Simulation summary

Compound  Space group  System  Functional  ⁶⁹Ga quadrupole coupling constant [MHz]  Atomic spin population (Voronoi partitioning) [electrons]
wurtzite gallium mononitride  P63mc  Cd-Cd pair (Cd_Ga–Cd_Ga), charge +1, spin 3/2, about C1 symmetry, nucleus: Ga with 4 N at 1.94 Å, 5.18 Å from the atom with the most spin  DD-PBE0 on HSE06 geometries  9.78  -0.004